Compound  Case  Functional  Calculated E_LUMO − E_HOMO at Γ (92 sheet atoms per periodic cell) [eV]
single H2O on free-standing 1L h-BN (one molecule) with a 13-atom vacancy of the three hexagons about one B, each of the 9 rim atoms bonded to one H  TS geometry for crossing the membrane  r²SCAN+rVV10  4.58